Relaxed structures from a DFT study of P on Si's site at the threading edge (a-type) dislocation in SiC (P63mc)

They can include metastable forms and reference structures, such as a clean host or a free molecule. Learned potentials proposed many of the starting structures, and made any amorphous part.

The defect in the dipole's cell (C240PSi239, net moment 1 μB), relaxed in r2SCAN:
480
Lattice="13.9724 -16.1839 0.0157 16.7774 16.1839 -0.0009 0 0 10.0766" pbc="T T T"
Si 3.006 -3.278 0.005
Si 8.898 -3.331 0.009
Si 11.846 -3.2 0.008
Si 9.94 -0.522 0.006
Si 16.012 -0.392 0.01
Si 26.504 -0.408 0.012
Si 23.355 -0.297 0.03
Si 4.054 2.109 0.01
Si 7.653 2.102 0.022
Si 21.191 5.178 0.009
Si 4.8 -0.778 0.077
Si 7.104 -0.801 0.11
Si 19.144 -0.278 0.083
C 5.952 -3.482 1.849
C 14.851 -13.968 1.898
C 10.434 -11.253 1.889
C 13.501 -11.277 1.897
C 16.635 -11.311 1.907
C 9 -8.598 1.884
C 12.039 -8.607 1.892
C 15.118 -8.59 1.899
C 18.237 -8.556 1.905
C 21.334 -8.524 1.908
C 7.481 -6.016 1.877
C 10.5 -5.964 1.887
C 13.525 -5.908 1.895
C 16.611 -5.847 1.898
C 19.758 -5.701 1.911
C 22.885 -5.714 1.906
C 8.898 -3.362 1.885
C 3.018 -3.275 1.887
C 11.842 -3.225 1.896
C 14.872 -3.17 1.898
C 17.993 -3.063 1.902
C 24.614 -3.067 1.901
C 21.353 -2.827 1.903
C 7.277 -0.754 1.939
C 4.667 -0.691 1.925
C 1.833 -0.499 1.874
C 10.02 -0.542 1.885
C 12.953 -0.458 1.89
C 15.948 -0.403 1.895
C 26.538 -0.413 1.901
C 29.593 -0.448 1.897
C 23.462 -0.304 1.907
C 18.908 -0.194 1.901
C 4.116 2.094 1.896
C 7.516 2.063 1.904
C 10.783 2.219 1.893
C 28.52 2.249 1.891
C 13.89 2.294 1.885
C 25.503 2.312 1.879
C 16.879 2.38 1.868
C 19.798 2.503 1.878
C 22.59 2.483 1.886
C 5.826 4.822 1.893
C 8.982 4.896 1.9
C 12.108 4.978 1.891
C 15.17 5.026 1.884
C 24.201 5.022 1.878
C 18.177 5.074 1.877
C 21.189 5.115 1.881
C 22.724 7.636 1.879
C 10.468 7.688 1.892
C 13.568 7.696 1.887
C 16.619 7.7 1.883
C 19.654 7.677 1.88
C 21.198 10.205 1.875
C 18.177 10.319 1.883
C 12.055 10.392 1.886
C 15.14 10.369 1.885
C 16.817 13.024 1.886
C 13.764 13.059 1.886
Si 13.216 -14.864 2.525
Si 11.927 -12.164 2.524
Si 15.025 -12.184 2.522
Si 10.503 -9.494 2.524
Si 13.568 -9.496 2.525
Si 16.675 -9.489 2.525
Si 19.793 -9.498 2.524
Si 8.999 -6.863 2.523
Si 5.946 -6.829 2.522
Si 12.027 -6.839 2.525
Si 15.091 -6.788 2.525
Si 18.214 -6.698 2.526
Si 21.321 -6.652 2.528
Si 4.445 -4.26 2.515
Si 7.45 -4.3 2.516
Si 10.413 -4.212 2.522
Si 13.401 -4.122 2.524
Si 16.495 -4.041 2.525
Si 26.133 -4.002 2.531
Si 22.942 -3.859 2.534
Si 19.709 -3.799 2.536
Si 5.965 -1.782 2.511
Si 8.714 -1.614 2.522
Si 3.184 -1.514 2.532
Si 11.556 -1.438 2.521
Si 14.536 -1.381 2.517
Si 17.622 -1.278 2.513
Si 24.905 -1.296 2.531
Si 28.004 -1.349 2.529
Si 5.734 0.959 2.467
Si 9.293 1.185 2.505
Si 2.378 1.25 2.504
Si 12.444 1.319 2.513
Si 15.482 1.377 2.511
Si 23.962 1.444 2.524
Si 26.933 1.354 2.525
Si 18.409 1.48 2.496
Si 4.218 3.914 2.499
Si 7.427 3.901 2.5
Si 10.598 4.024 2.51
Si 13.688 4.085 2.514
Si 16.711 4.139 2.512
Si 25.659 4.074 2.522
Si 19.703 4.244 2.528
Si 22.668 4.222 2.532
Si 8.929 6.736 2.514
Si 12.035 6.784 2.516
Si 15.105 6.8 2.517
Si 18.137 6.818 2.519
Si 21.183 6.832 2.524
Si 24.237 6.758 2.522
Si 19.665 9.402 2.521
Si 10.47 9.518 2.515
Si 13.585 9.483 2.516
Si 16.642 9.459 2.519
Si 15.256 12.142 2.517
Si 18.265 12.069 2.52
Si 17.062 14.799 2.515
Si 21.709 -0.929 2.591
P 21.186 1.596 2.557
C 5.95 -1.87 4.328
C 21.164 1.763 4.291
C 13.264 -14.869 4.425
C 11.947 -12.172 4.42
C 15.042 -12.188 4.423
C 10.509 -9.504 4.416
C 13.575 -9.503 4.421
C 16.68 -9.493 4.427
C 19.795 -9.513 4.433
C 9.001 -6.875 4.406
C 12.025 -6.852 4.416
C 5.943 -6.838 4.402
C 15.087 -6.795 4.425
C 18.214 -6.707 4.433
C 21.323 -6.668 4.435
C 4.439 -4.288 4.388
C 7.451 -4.331 4.392
C 10.409 -4.239 4.405
C 13.38 -4.138 4.419
C 16.477 -4.049 4.43
C 26.155 -4.008 4.432
C 22.957 -3.898 4.445
C 19.715 -3.807 4.443
C 8.742 -1.693 4.402
C 3.228 -1.535 4.407
C 11.517 -1.466 4.415
C 14.49 -1.405 4.414
C 28.052 -1.36 4.424
C 17.557 -1.308 4.408
C 24.948 -1.299 4.423
C 21.801 -1.119 4.424
C 5.669 1.047 4.414
C 9.264 1.181 4.422
C 2.414 1.254 4.415
C 12.388 1.307 4.418
C 26.98 1.345 4.419
C 15.421 1.366 4.414
C 23.991 1.429 4.41
C 18.343 1.529 4.4
C 4.22 3.923 4.41
C 7.416 3.874 4.414
C 10.582 4.011 4.415
C 13.665 4.071 4.414
C 16.687 4.134 4.41
C 25.672 4.06 4.416
C 22.683 4.224 4.405
C 19.673 4.26 4.402
C 8.923 6.719 4.417
C 12.029 6.772 4.416
C 15.098 6.792 4.412
C 18.125 6.82 4.404
C 21.18 6.828 4.402
C 24.242 6.757 4.408
C 19.662 9.392 4.399
C 10.476 9.501 4.42
C 13.592 9.475 4.414
C 16.646 9.454 4.407
C 15.28 12.133 4.409
C 18.283 12.059 4.4
C 17.112 14.783 4.41
Si 14.882 -13.974 5.046
Si 10.449 -11.263 5.045
Si 13.515 -11.285 5.043
Si 16.641 -11.315 5.039
Si 9.004 -8.604 5.045
Si 12.042 -8.617 5.044
Si 15.119 -8.596 5.043
Si 18.238 -8.566 5.044
Si 21.333 -8.537 5.046
Si 7.478 -6.034 5.042
Si 10.495 -5.98 5.044
Si 13.516 -5.918 5.044
Si 16.604 -5.852 5.046
Si 19.757 -5.716 5.043
Si 22.897 -5.737 5.047
Si 5.949 -3.526 5.046
Si 8.889 -3.419 5.048
Si 3.043 -3.289 5.034
Si 11.815 -3.242 5.042
Si 14.841 -3.181 5.043
Si 17.977 -3.066 5.049
Si 24.637 -3.068 5.049
Si 4.783 -0.709 5.001
Si 12.893 -0.473 5.047
Si 15.883 -0.403 5.045
Si 26.588 -0.423 5.044
Si 23.47 -0.316 5.029
Si 18.798 -0.142 5.048
Si 7.504 2.021 5.038
Si 4.115 2.108 5.021
Si 10.754 2.211 5.038
Si 28.556 2.237 5.047
Si 13.846 2.279 5.041
Si 19.727 2.532 5.036
Si 22.638 2.482 5.031
Si 5.824 4.81 5.029
Si 8.971 4.872 5.027
Si 12.094 4.965 5.034
Si 15.151 5.017 5.038
Si 24.215 5.025 5.047
Si 18.151 5.086 5.043
Si 21.184 5.108 5.038
Si 22.722 7.63 5.041
Si 10.467 7.672 5.032
Si 13.565 7.689 5.036
Si 16.614 7.701 5.038
Si 19.651 7.672 5.039
Si 21.195 10.192 5.04
Si 18.186 10.313 5.036
Si 12.065 10.386 5.035
Si 15.151 10.365 5.036
Si 16.848 13.016 5.035
Si 13.797 13.055 5.033
Si 21.393 -2.872 5.051
Si 7.255 -1.013 5.094
Si 9.954 -0.56 5.064
Si 1.911 -0.508 5.056
Si 29.653 -0.457 5.052
Si 25.533 2.29 5.05
Si 16.819 2.375 5.052
C 14.869 -13.969 6.94
C 13.507 -11.273 6.933
C 16.632 -11.307 6.935
C 10.443 -11.249 6.931
C 9.007 -8.582 6.924
C 12.041 -8.599 6.931
C 15.117 -8.588 6.936
C 18.236 -8.571 6.943
C 21.335 -8.538 6.945
C 7.483 -6.002 6.917
C 10.492 -5.948 6.925
C 13.518 -5.9 6.933
C 16.61 -5.849 6.942
C 19.751 -5.73 6.944
C 22.879 -5.722 6.949
C 5.95 -3.502 6.907
C 8.865 -3.35 6.914
C 3.038 -3.286 6.904
C 11.81 -3.22 6.926
C 14.853 -3.167 6.933
C 17.994 -3.072 6.944
C 24.599 -3.06 6.946
C 5.127 -0.787 6.875
C 6.766 -0.809 6.889
C 2.035 -0.513 6.938
C 9.8 -0.547 6.941
C 12.863 -0.467 6.933
C 29.68 -0.454 6.94
C 15.901 -0.415 6.927
C 26.602 -0.421 6.934
C 18.934 -0.319 6.887
C 23.554 -0.335 6.912
C 4.111 2.113 6.925
C 7.587 2.093 6.935
C 10.797 2.231 6.933
C 28.546 2.245 6.935
C 13.879 2.291 6.931
C 25.524 2.3 6.934
C 16.874 2.355 6.932
C 22.632 2.536 6.891
C 19.756 2.558 6.896
C 5.834 4.802 6.931
C 8.997 4.906 6.923
C 12.113 4.986 6.926
C 15.17 5.026 6.926
C 24.212 5.05 6.924
C 18.166 5.103 6.921
C 21.186 5.163 6.905
C 10.47 7.69 6.928
C 13.57 7.702 6.926
C 16.618 7.716 6.921
C 19.65 7.7 6.914
C 22.726 7.663 6.917
C 21.196 10.216 6.913
C 18.182 10.33 6.916
C 12.055 10.399 6.929
C 15.148 10.38 6.923
C 16.847 13.028 6.919
C 13.78 13.064 6.923
C 21.307 -2.856 6.956
Si 4.575 -2.497 7.545
Si 22.331 0.837 7.548
Si 13.36 -13.051 7.566
Si 16.526 -13.11 7.568
Si 11.994 -10.37 7.565
Si 15.085 -10.39 7.564
Si 18.232 -10.426 7.566
Si 8.969 -10.317 7.567
Si 7.49 -7.717 7.564
Si 10.523 -7.704 7.565
Si 13.567 -7.691 7.564
Si 16.661 -7.669 7.565
Si 19.777 -7.6 7.565
Si 22.877 -7.575 7.569
Si 5.955 -5.186 7.563
Si 8.96 -5.096 7.567
Si 11.965 -5.005 7.563
Si 15.02 -4.966 7.563
Si 18.129 -4.884 7.564
Si 24.489 -4.858 7.567
Si 21.309 -4.756 7.568
Si 7.337 -2.545 7.569
Si 10.241 -2.329 7.564
Si 13.251 -2.257 7.562
Si 16.323 -2.202 7.563
Si 26.255 -2.193 7.566
Si 19.505 -2.071 7.559
Si 23.073 -2.076 7.569
Si 3.755 0.339 7.566
Si 8.084 0.338 7.585
Si 0.561 0.443 7.558
Si 11.229 0.453 7.568
Si 14.289 0.51 7.567
Si 25.16 0.533 7.565
Si 28.21 0.476 7.568
Si 17.291 0.587 7.569
Si 20.115 0.871 7.555
Si 5.843 2.931 7.568
Si 9.128 3.096 7.557
Si 12.282 3.193 7.559
Si 27.078 3.171 7.567
Si 15.326 3.25 7.565
Si 24.132 3.318 7.562
Si 18.265 3.37 7.563
Si 21.2 3.468 7.551
Si 7.391 5.782 7.552
Si 10.523 5.868 7.553
Si 13.619 5.916 7.557
Si 16.648 5.964 7.561
Si 19.664 5.985 7.562
Si 22.719 5.951 7.563
Si 21.19 8.505 7.56
Si 12.023 8.6 7.554
Si 15.101 8.608 7.556
Si 18.145 8.586 7.557
Si 19.727 11.154 7.556
Si 13.635 11.285 7.554
Si 16.704 11.259 7.555
Si 18.422 13.898 7.554
Si 15.38 13.957 7.552
C 8.956 -10.312 9.448
C 7.492 -7.702 9.443
C 5.96 -5.156 9.435
C 8.977 -5.079 9.45
C 4.518 -2.483 9.428
C 7.394 -2.504 9.436
C 3.565 0.368 9.434
C 8.279 0.377 9.442
C 11.338 0.476 9.45
C 17.439 0.6 9.445
C 22.04 0.843 9.441
C 20.407 0.862 9.44
C 15.372 3.267 9.447
C 24.097 3.318 9.439
C 18.311 3.371 9.436
C 21.205 3.512 9.42
C 16.665 5.967 9.446
C 19.669 6 9.44
C 22.722 5.966 9.44
C 21.196 8.516 9.441
C 15.102 8.614 9.449
C 18.143 8.593 9.445
C 19.714 11.159 9.445
C 13.619 11.292 9.45
C 16.689 11.268 9.448
C 18.372 13.91 9.445
C 15.334 13.965 9.448
C 14.435 -15.727 9.458
C 16.496 -13.1 9.471
C 13.323 -13.04 9.461
C 11.98 -10.361 9.457
C 15.074 -10.382 9.465
C 18.232 -10.427 9.473
C 10.523 -7.696 9.452
C 13.568 -7.68 9.461
C 16.665 -7.663 9.466
C 19.776 -7.59 9.473
C 22.878 -7.569 9.474
C 11.98 -4.988 9.458
C 15.037 -4.952 9.462
C 18.141 -4.873 9.467
C 24.477 -4.853 9.468
C 21.309 -4.755 9.478
C 10.292 -2.304 9.453
C 13.302 -2.239 9.459
C 16.374 -2.186 9.464
C 26.21 -2.186 9.466
C 19.559 -2.062 9.478
C 23.025 -2.079 9.473
C 14.383 0.528 9.455
C 25.036 0.55 9.46
C 28.128 0.487 9.46
C 5.847 2.89 9.466
C 9.161 3.113 9.464
C 12.324 3.21 9.456
C 27.041 3.184 9.452
C 7.393 5.785 9.46
C 10.536 5.879 9.458
C 13.635 5.926 9.451
C 12.023 8.607 9.453
Si 14.82 -13.963 10.085
Si 13.487 -11.266 10.083
Si 16.616 -11.301 10.086
Si 10.424 -11.24 10.082
Si 8.999 -8.575 10.082
Si 12.036 -8.591 10.082
Si 15.113 -8.58 10.082
Si 18.236 -8.564 10.083
Si 21.334 -8.529 10.086
Si 7.483 -5.98 10.082
Si 10.501 -5.94 10.082
Si 13.529 -5.887 10.082
Si 16.62 -5.837 10.08
Si 19.751 -5.726 10.087
Si 22.878 -5.718 10.084
Si 5.95 -3.439 10.064
Si 14.89 -3.149 10.083
Si 18.026 -3.052 10.082
Si 24.573 -3.047 10.083
Si 21.307 -2.881 10.083
Si 1.903 -0.5 10.068
Si 12.954 -0.447 10.082
Si 29.597 -0.444 10.087
Si 10.853 2.244 10.079
Si 13.938 2.304 10.075
Si 25.472 2.311 10.076
Si 28.495 2.253 10.082
Si 16.938 2.363 10.068
Si 19.829 2.535 10.066
Si 22.571 2.518 10.071
Si 5.834 4.802 10.07
Si 9.013 4.92 10.077
Si 12.134 4.998 10.075
Si 15.192 5.037 10.075
Si 24.192 5.048 10.079
Si 18.194 5.103 10.077
Si 10.477 7.699 10.072
Si 13.575 7.711 10.073
Si 16.624 7.719 10.076
Si 19.655 7.713 10.08
Si 22.729 7.674 10.08
Si 21.2 10.237 10.078
Si 18.173 10.334 10.077
Si 12.046 10.408 10.07
Si 15.137 10.387 10.074
Si 16.811 13.039 10.076
Si 13.747 13.075 10.072

The defect in the dipole's cell (C240PSi239, charge -1), relaxed in r2SCAN:
480
Lattice="13.9724 -16.1839 0.0157 16.7774 16.1839 -0.0009 0 0 10.0766" pbc="T T T"
Si 7.482 -5.981 0.007
Si 19.753 -5.721 0.012
Si 3.007 -3.277 0.007
Si 8.9 -3.332 0.01
Si 11.85 -3.198 0.009
Si 18.033 -3.038 0.01
Si 24.574 -3.046 0.017
Si 21.305 -2.881 0.017
Si 9.944 -0.522 0.007
Si 12.96 -0.443 0.006
Si 16.022 -0.382 0.01
Si 26.512 -0.406 0.019
Si 23.385 -0.302 0.031
Si 4.053 2.112 0.01
Si 7.65 2.103 0.022
Si 22.569 2.532 0.019
Si 19.818 2.55 0.013
Si 24.184 5.045 0.012
Si 18.186 5.107 0.005
Si 21.185 5.178 0.02
Si 19.652 7.712 0.006
Si 22.725 7.672 0.007
Si 21.2 10.237 0.004
Si 18.172 10.335 0.003
Si 16.811 13.041 0.002
Si 13.747 13.077 0.001
Si 4.803 -0.776 0.078
Si 7.108 -0.802 0.112
Si 19.147 -0.261 0.103
C 14.852 -13.965 1.9
C 10.43 -11.253 1.891
C 13.499 -11.274 1.898
C 16.632 -11.307 1.907
C 8.993 -8.603 1.886
C 12.036 -8.607 1.893
C 15.117 -8.585 1.9
C 18.235 -8.553 1.906
C 21.332 -8.526 1.908
C 7.48 -6.017 1.879
C 10.498 -5.967 1.889
C 13.525 -5.905 1.896
C 16.614 -5.839 1.899
C 19.76 -5.7 1.911
C 22.89 -5.722 1.907
C 5.954 -3.48 1.851
C 8.9 -3.365 1.886
C 3.021 -3.272 1.889
C 11.843 -3.226 1.897
C 14.874 -3.167 1.898
C 24.621 -3.072 1.909
C 18.001 -3.046 1.904
C 21.367 -2.843 1.901
C 7.283 -0.758 1.94
C 4.671 -0.688 1.927
C 1.839 -0.496 1.876
C 10.02 -0.543 1.885
C 12.948 -0.455 1.889
C 15.934 -0.397 1.891
C 26.563 -0.415 1.904
C 29.604 -0.446 1.898
C 23.53 -0.311 1.888
C 18.865 -0.138 1.911
C 4.113 2.097 1.896
C 7.508 2.062 1.904
C 10.773 2.219 1.893
C 13.872 2.299 1.882
C 25.509 2.308 1.883
C 28.524 2.25 1.893
C 16.839 2.401 1.862
C 22.579 2.444 1.871
C 19.758 2.517 1.859
C 5.821 4.823 1.892
C 8.976 4.895 1.9
C 12.1 4.98 1.89
C 15.155 5.038 1.882
C 24.186 5.01 1.886
C 18.166 5.086 1.878
C 21.183 5.11 1.887
C 22.72 7.635 1.882
C 10.465 7.685 1.892
C 13.562 7.701 1.887
C 16.614 7.708 1.884
C 19.653 7.678 1.882
C 21.198 10.206 1.877
C 18.178 10.321 1.885
C 12.055 10.391 1.889
C 15.14 10.373 1.887
C 16.82 13.026 1.889
C 13.769 13.06 1.89
Si 13.217 -14.862 2.527
Si 11.923 -12.162 2.525
Si 15.022 -12.181 2.523
Si 10.499 -9.495 2.525
Si 13.567 -9.492 2.526
Si 16.674 -9.484 2.525
Si 19.791 -9.495 2.524
Si 8.997 -6.868 2.525
Si 5.944 -6.833 2.524
Si 12.028 -6.838 2.525
Si 15.095 -6.78 2.525
Si 18.218 -6.691 2.526
Si 21.323 -6.651 2.529
Si 4.447 -4.26 2.517
Si 7.451 -4.301 2.517
Si 10.416 -4.214 2.523
Si 13.407 -4.118 2.525
Si 16.505 -4.024 2.526
Si 26.133 -4.003 2.535
Si 22.94 -3.864 2.543
Si 19.722 -3.787 2.538
Si 5.97 -1.78 2.512
Si 8.718 -1.618 2.523
Si 3.189 -1.511 2.534
Si 11.558 -1.437 2.521
Si 14.537 -1.375 2.518
Si 24.929 -1.297 2.534
Si 28.017 -1.348 2.532
Si 17.622 -1.25 2.526
Si 5.727 0.966 2.469
Si 9.287 1.183 2.505
Si 2.377 1.253 2.505
Si 12.436 1.321 2.513
Si 15.468 1.384 2.511
Si 23.947 1.444 2.513
Si 26.934 1.353 2.528
Si 18.38 1.527 2.496
Si 4.214 3.917 2.5
Si 7.422 3.902 2.499
Si 10.592 4.024 2.509
Si 13.681 4.088 2.513
Si 25.65 4.069 2.522
Si 16.696 4.151 2.51
Si 19.69 4.226 2.523
Si 22.646 4.169 2.529
Si 8.926 6.736 2.514
Si 24.227 6.745 2.525
Si 12.031 6.784 2.516
Si 15.098 6.806 2.517
Si 18.131 6.82 2.521
Si 21.18 6.822 2.527
Si 19.664 9.401 2.523
Si 10.47 9.514 2.517
Si 13.583 9.485 2.518
Si 16.64 9.462 2.521
Si 15.257 12.143 2.52
Si 18.267 12.07 2.523
Si 17.068 14.801 2.517
Si 21.782 -0.946 2.604
Si 21.121 1.462 2.587
C 5.954 -1.868 4.329
C 13.26 -14.866 4.427
C 11.942 -12.171 4.421
C 15.038 -12.186 4.424
C 10.505 -9.506 4.417
C 13.574 -9.499 4.422
C 16.678 -9.489 4.428
C 19.792 -9.513 4.434
C 8.999 -6.88 4.409
C 12.026 -6.851 4.417
C 5.943 -6.839 4.405
C 15.09 -6.788 4.426
C 18.216 -6.704 4.433
C 21.325 -6.675 4.436
C 4.441 -4.286 4.39
C 7.453 -4.332 4.394
C 10.412 -4.241 4.407
C 13.386 -4.133 4.42
C 16.489 -4.032 4.43
C 26.158 -4.007 4.437
C 19.73 -3.811 4.443
C 8.748 -1.697 4.403
C 3.231 -1.532 4.409
C 11.524 -1.465 4.416
C 14.505 -1.395 4.415
C 28.056 -1.357 4.428
C 17.594 -1.268 4.416
C 24.956 -1.294 4.437
C 21.881 -1.226 4.405
C 5.66 1.05 4.415
C 9.258 1.179 4.422
C 2.41 1.257 4.417
C 12.38 1.309 4.418
C 26.971 1.347 4.422
C 15.405 1.372 4.413
C 23.965 1.422 4.406
C 18.306 1.576 4.393
C 21.08 1.629 4.404
C 4.216 3.925 4.41
C 7.412 3.873 4.414
C 10.576 4.01 4.414
C 13.658 4.074 4.413
C 25.662 4.055 4.417
C 16.67 4.153 4.408
C 22.662 4.187 4.415
C 19.654 4.281 4.401
C 8.921 6.717 4.418
C 24.232 6.745 4.411
C 12.029 6.769 4.416
C 15.091 6.803 4.412
C 18.117 6.834 4.405
C 21.178 6.828 4.405
C 19.662 9.395 4.401
C 10.485 9.485 4.421
C 13.592 9.48 4.416
C 16.643 9.463 4.408
C 15.281 12.138 4.412
C 18.285 12.063 4.403
C 17.115 14.787 4.413
C 22.978 -3.946 4.451
Si 18.97 -0.093 4.949
Si 14.877 -13.971 5.047
Si 10.437 -11.267 5.044
Si 13.51 -11.282 5.044
Si 16.637 -11.311 5.039
Si 8.995 -8.613 5.045
Si 12.039 -8.616 5.044
Si 15.118 -8.589 5.043
Si 18.237 -8.56 5.043
Si 21.331 -8.536 5.045
Si 7.477 -6.036 5.044
Si 10.494 -5.983 5.045
Si 13.518 -5.913 5.044
Si 16.611 -5.838 5.045
Si 22.909 -5.755 5.047
Si 19.762 -5.708 5.04
Si 5.951 -3.525 5.048
Si 8.893 -3.421 5.049
Si 3.045 -3.287 5.036
Si 11.82 -3.241 5.042
Si 14.852 -3.169 5.041
Si 24.631 -3.07 5.045
Si 17.996 -3.03 5.043
Si 21.43 -2.892 5.04
Si 4.788 -0.705 5.002
Si 12.907 -0.471 5.044
Si 15.926 -0.397 5.034
Si 26.585 -0.423 5.043
Si 23.435 -0.333 5.003
Si 7.502 2.021 5.038
Si 4.11 2.111 5.021
Si 10.752 2.21 5.037
Si 28.547 2.238 5.047
Si 13.843 2.279 5.039
Si 25.506 2.282 5.041
Si 16.806 2.388 5.044
Si 22.551 2.418 5.008
Si 19.714 2.545 5.021
Si 5.82 4.812 5.029
Si 8.969 4.872 5.026
Si 12.092 4.964 5.033
Si 15.143 5.026 5.036
Si 24.19 5.002 5.041
Si 18.142 5.095 5.037
Si 21.172 5.098 5.029
Si 22.717 7.625 5.043
Si 10.47 7.666 5.032
Si 13.561 7.693 5.036
Si 16.609 7.708 5.038
Si 19.648 7.671 5.039
Si 21.196 10.192 5.042
Si 18.186 10.315 5.037
Si 12.064 10.387 5.036
Si 15.149 10.37 5.038
Si 16.849 13.019 5.037
Si 13.795 13.058 5.035
Si 7.263 -1.016 5.096
Si 9.96 -0.561 5.063
Si 1.912 -0.505 5.057
Si 29.652 -0.455 5.054
C 14.866 -13.966 6.941
C 13.503 -11.27 6.934
C 16.628 -11.304 6.935
C 10.437 -11.249 6.931
C 9 -8.588 6.926
C 12.038 -8.598 6.931
C 15.115 -8.583 6.937
C 18.235 -8.567 6.943
C 21.333 -8.538 6.945
C 7.483 -6.003 6.919
C 10.491 -5.95 6.927
C 13.519 -5.896 6.934
C 16.613 -5.841 6.942
C 19.753 -5.728 6.943
C 5.952 -3.502 6.909
C 8.868 -3.351 6.916
C 3.039 -3.283 6.906
C 11.813 -3.218 6.927
C 14.86 -3.161 6.933
C 18.004 -3.059 6.943
C 24.59 -3.039 6.948
C 5.129 -0.785 6.876
C 6.769 -0.809 6.89
C 2.034 -0.51 6.939
C 9.804 -0.547 6.941
C 12.872 -0.464 6.931
C 29.675 -0.451 6.942
C 15.92 -0.41 6.921
C 26.588 -0.418 6.935
C 18.99 -0.304 6.853
C 23.495 -0.284 6.934
C 4.108 2.115 6.925
C 7.585 2.093 6.935
C 10.794 2.232 6.933
C 28.541 2.247 6.936
C 13.874 2.295 6.929
C 25.516 2.304 6.931
C 16.865 2.366 6.929
C 22.618 2.498 6.921
C 19.746 2.576 6.905
C 5.83 4.803 6.931
C 8.993 4.906 6.922
C 12.108 4.988 6.925
C 15.162 5.034 6.924
C 24.196 5.037 6.923
C 18.159 5.112 6.918
C 21.186 5.161 6.903
C 10.469 7.688 6.929
C 13.565 7.709 6.927
C 16.613 7.723 6.922
C 19.648 7.701 6.915
C 22.723 7.662 6.919
C 21.196 10.217 6.915
C 18.182 10.333 6.918
C 12.05 10.408 6.931
C 15.145 10.385 6.925
C 16.846 13.031 6.921
C 13.777 13.069 6.926
C 22.881 -5.728 6.952
C 21.315 -2.868 6.958
Si 4.577 -2.495 7.547
Si 17.317 0.595 7.548
P 22.304 0.864 7.545
Si 16.523 -13.107 7.568
Si 13.356 -13.048 7.567
Si 11.988 -10.369 7.565
Si 15.082 -10.385 7.564
Si 18.229 -10.422 7.565
Si 8.957 -10.325 7.567
Si 7.486 -7.719 7.566
Si 10.517 -7.707 7.565
Si 13.565 -7.687 7.564
Si 16.662 -7.66 7.564
Si 19.777 -7.595 7.565
Si 22.877 -7.575 7.571
Si 5.955 -5.186 7.565
Si 8.96 -5.098 7.569
Si 11.965 -5.004 7.563
Si 15.023 -4.958 7.563
Si 18.136 -4.871 7.563
Si 21.312 -4.757 7.57
Si 24.482 -4.85 7.569
Si 7.34 -2.546 7.57
Si 10.245 -2.329 7.564
Si 13.258 -2.254 7.561
Si 16.334 -2.192 7.56
Si 26.25 -2.188 7.571
Si 19.517 -2.052 7.55
Si 23.048 -2.082 7.577
Si 3.756 0.341 7.567
Si 8.087 0.339 7.586
Si 0.559 0.446 7.56
Si 11.236 0.454 7.567
Si 14.304 0.514 7.562
Si 28.205 0.479 7.571
Si 25.163 0.551 7.572
Si 20.097 0.908 7.562
Si 5.84 2.933 7.568
Si 9.127 3.097 7.557
Si 12.281 3.195 7.558
Si 27.073 3.172 7.567
Si 15.321 3.255 7.562
Si 24.13 3.313 7.574
Si 18.251 3.381 7.566
Si 21.18 3.478 7.569
Si 7.389 5.785 7.552
Si 10.521 5.868 7.553
Si 13.614 5.92 7.556
Si 22.712 5.949 7.567
Si 16.643 5.969 7.56
Si 19.658 5.984 7.563
Si 21.188 8.504 7.562
Si 12.018 8.605 7.555
Si 15.097 8.613 7.558
Si 18.142 8.587 7.559
Si 19.727 11.155 7.558
Si 13.632 11.29 7.556
Si 16.703 11.261 7.557
Si 18.422 13.9 7.556
Si 15.378 13.959 7.555
C 8.949 -10.314 9.45
C 7.489 -7.702 9.446
C 5.959 -5.155 9.437
C 4.52 -2.481 9.43
C 7.396 -2.504 9.437
C 3.567 0.369 9.435
C 8.28 0.378 9.442
C 11.339 0.478 9.449
C 17.448 0.61 9.434
C 22.054 0.848 9.386
C 20.42 0.871 9.426
C 15.361 3.276 9.442
C 24.097 3.318 9.44
C 18.301 3.383 9.431
C 21.202 3.515 9.428
C 16.657 5.975 9.445
C 19.665 6.003 9.441
C 22.718 5.966 9.443
C 21.194 8.518 9.443
C 18.14 8.596 9.446
C 19.714 11.162 9.447
C 18.374 13.912 9.448
C 14.438 -15.724 9.46
C 16.495 -13.098 9.472
C 13.323 -13.037 9.462
C 11.976 -10.36 9.457
C 15.072 -10.379 9.466
C 18.228 -10.424 9.472
C 10.519 -7.697 9.454
C 13.566 -7.678 9.461
C 16.664 -7.657 9.466
C 19.775 -7.589 9.473
C 22.876 -7.571 9.474
C 8.976 -5.079 9.451
C 11.98 -4.987 9.459
C 15.038 -4.947 9.461
C 18.145 -4.865 9.467
C 21.311 -4.757 9.477
C 24.476 -4.849 9.47
C 10.293 -2.304 9.454
C 13.303 -2.237 9.459
C 16.378 -2.179 9.463
C 26.212 -2.183 9.471
C 23.028 -2.077 9.476
C 19.566 -2.049 9.482
C 14.386 0.534 9.451
C 28.133 0.489 9.462
C 25.049 0.554 9.458
C 5.844 2.891 9.466
C 9.156 3.114 9.464
C 12.317 3.213 9.455
C 27.04 3.185 9.452
C 7.389 5.785 9.459
C 10.53 5.88 9.458
C 13.627 5.932 9.45
C 12.019 8.611 9.454
C 15.097 8.619 9.45
C 13.618 11.296 9.452
C 16.688 11.271 9.451
C 15.335 13.968 9.451
Si 14.819 -13.96 10.086
Si 13.485 -11.263 10.084
Si 16.614 -11.298 10.086
Si 10.419 -11.24 10.084
Si 8.994 -8.578 10.085
Si 12.034 -8.589 10.083
Si 15.113 -8.574 10.083
Si 18.235 -8.559 10.084
Si 21.332 -8.527 10.087
Si 10.501 -5.94 10.083
Si 13.531 -5.883 10.082
Si 16.624 -5.827 10.081
Si 22.876 -5.718 10.088
Si 5.951 -3.438 10.066
Si 14.896 -3.141 10.084
Si 1.906 -0.498 10.069
Si 29.6 -0.442 10.089
Si 10.85 2.245 10.078
Si 13.935 2.309 10.074
Si 25.471 2.314 10.086
Si 28.494 2.255 10.085
Si 16.931 2.373 10.068
Si 5.831 4.805 10.069
Si 9.009 4.921 10.076
Si 12.129 5 10.074
Si 15.185 5.042 10.074
Si 10.473 7.699 10.073
Si 13.569 7.715 10.074
Si 16.619 7.722 10.078
Si 12.043 10.411 10.073
Si 15.134 10.39 10.076
